Simulation summary

According to r2SCAN, Y2Ni4CuGe3 (space group P-4m2) has a colour CIELAB (L*) of 79, a colour CIELAB (a*) of -2, a colour CIELAB (b*) of 15 and a colour CIELAB (C*) of 15.

At the r2SCAN level, Mg₄Ir₇Sb₆ (space group Im3̄m, #229) shows a colour CIELAB (L*) of 75, a colour CIELAB (a*) of 2, a colour CIELAB (b*) of 1 and a colour CIELAB (C*) of 2.

According to r2SCAN, Nb₂Pt₃ (space group Immm, #71) has a colour CIELAB (L*) of 78, a colour CIELAB (a*) of 2, a colour CIELAB (b*) of 1 and a colour CIELAB (C*) of 2.

According to r2SCAN, HfGaAl (space group Imma) has a colour CIELAB (L*) of 81, a colour CIELAB (a*) of 0.00, a colour CIELAB (b*) of 2 and a colour CIELAB (C*) of 2.

According to r2SCAN, La₃Cu₂Al₂ (space group Immm, #71) has a colour CIELAB (L*) of 81, a colour CIELAB (a*) of -1, a colour CIELAB (b*) of 4 and a colour CIELAB (C*) of 4.

According to r2SCAN+rVV10, InMo3Te3 (space group P63/m) has a colour CIELAB (L*) of 76, a colour CIELAB (a*) of 0.00, a colour CIELAB (b*) of -1 and a colour CIELAB (C*) of 1.

According to r2SCAN, SrIn6Sn4 (space group P-6m2) has a colour CIELAB (L*) of 89, a colour CIELAB (a*) of 0.00, a colour CIELAB (b*) of -2 and a colour CIELAB (C*) of 2.

According to r2SCAN, La₂Cu₂Ga (space group Cmmm, #65) has a colour CIELAB (L*) of 81, a colour CIELAB (a*) of -3, a colour CIELAB (b*) of 3 and a colour CIELAB (C*) of 4.

At the r2SCAN level, Ca₂PtIn (space group P4/mmm, #123) shows a colour CIELAB (L*) of 85, a colour CIELAB (a*) of -1, a colour CIELAB (b*) of 19 and a colour CIELAB (C*) of 19.

At the r2SCAN level, ScHfSe₃ (space group C2/m, #12) shows a colour CIELAB (L*) of 56, a colour CIELAB (a*) of -4, a colour CIELAB (b*) of -11 and a colour CIELAB (C*) of 12.

At the r2SCAN level, La7Co2In3 (space group Cmmm) shows a colour CIELAB (L*) of 78, a colour CIELAB (a*) of 0.00, a colour CIELAB (b*) of 0.00 and a colour CIELAB (C*) of 0.00.

At the r2SCAN level, CaYGa₄ (space group I4̄m2, #119) shows a colour CIELAB (L*) of 72, a colour CIELAB (a*) of 2, a colour CIELAB (b*) of 2 and a colour CIELAB (C*) of 3.

At the r2SCAN level, TiSn2 (space group Fddd) shows a colour CIELAB (L*) of 77, a colour CIELAB (a*) of 0.00, a colour CIELAB (b*) of 4 and a colour CIELAB (C*) of 4.

According to r2SCAN, CaNiCuGe2 (space group I-4m2) has a colour CIELAB (L*) of 64, a colour CIELAB (a*) of 6, a colour CIELAB (b*) of -15 and a colour CIELAB (C*) of 16.

According to r2SCAN, Pd8SnSb2 (space group C2/m) has a colour CIELAB (L*) of 80, a colour CIELAB (a*) of 0.00, a colour CIELAB (b*) of 6 and a colour CIELAB (C*) of 6.

At the r2SCAN+rVV10 level, La₆Sb₂AsSe₃ (space group C2/m, #12) shows a colour CIELAB (L*) of 60, a colour CIELAB (a*) of -4, a colour CIELAB (b*) of -1 and a colour CIELAB (C*) of 4.

According to r2SCAN, Cs₄Au₇Sn₂ (space group R3̄m, #166) has a colour CIELAB (L*) of 66, a colour CIELAB (a*) of -3, a colour CIELAB (b*) of -13 and a colour CIELAB (C*) of 13.

According to r2SCAN+rVV10, BaAg₂TeSe₄ (space group I222, #23) has a colour CIELAB (L*) of 64, a colour CIELAB (a*) of 5, a colour CIELAB (b*) of 1 and a colour CIELAB (C*) of 5.

At the r2SCAN level, ordered Zr₂Sn₀.₅Si₀.₅ (space group P4/mcc, #124) shows a colour CIELAB (L*) of 75, a colour CIELAB (a*) of 2, a colour CIELAB (b*) of 2 and a colour CIELAB (C*) of 3.

At the r2SCAN+rVV10 level, SrIrSb2 (space group Immm) shows a colour CIELAB (L*) of 71, a colour CIELAB (a*) of 0.00, a colour CIELAB (b*) of 0.00 and a colour CIELAB (C*) of 1.

At the r2SCAN level, Pt3Cu4 (space group Imm2) shows a colour CIELAB (L*) of 84, a colour CIELAB (a*) of 1, a colour CIELAB (b*) of 5 and a colour CIELAB (C*) of 5.

At the r2SCAN level, V₈MoRu₂ (space group C2/m, #12) shows a colour CIELAB (L*) of 82, a colour CIELAB (a*) of 0.00, a colour CIELAB (b*) of 2 and a colour CIELAB (C*) of 2.

At the r2SCAN level, MgCuAu₂ (space group P4/mmm, #123) shows a colour CIELAB (L*) of 87, a colour CIELAB (a*) of 3, a colour CIELAB (b*) of 1 and a colour CIELAB (C*) of 3.

At the r2SCAN level, Sr₂PdAg₃Zn₄ (space group P4̄m2, #115) shows a colour CIELAB (L*) of 90, a colour CIELAB (a*) of 1, a colour CIELAB (b*) of 5 and a colour CIELAB (C*) of 6.